Calculated properties

We ran r2SCANh on Y7AlNb8O32 (P1) and found that its magnetic moment per atom is 0.00 Bohr magnetons per atom.
When Pd4Au3Pb (I4/mmm) is calculated with DFT-r2SCAN, the magnetic moment per atom is 0.00 Bohr magnetons per atom.